[DFT-r2SCAN] monoclinic Sr2Ag2Ge (C2/c), (100) surface plane, 9.8 Å thick layer: computed VBM–CBM gap = 0.0 eV
[DFT (LDA)] trigonal MgAgCl3 (P-31m), Cu_Mg, 1 in every 6 substituted (remark: doubtful: it includes the strain energy of another functional's geometry): substitutional energy = 4.8 eV
[PBEsol+DMFT] tetragonal HfNbMn2 (P4/mmm), W_Nb, 1 in every 8 substituted: highest long-lived on-site d-electron moment in the paramagnetic (PM) phase = 0.301 Bohr magnetons, largest unscreened (instantaneous) d-shell local moment = 1.882 Bohr magnetons
[DFT-r2SCAN] orthorhombic Al4N2PSb (Amm2): cell parameter a = 3.421 Å, lattice parameter b = 7.221 Å, c-axis lattice parameter = 10.45 Å, ρ = 3.716 g/cm3, average nearest-neighbour interatomic distance = 2.084 Å, average distance from Al to its 2 nearest neighbors = 1.981 Å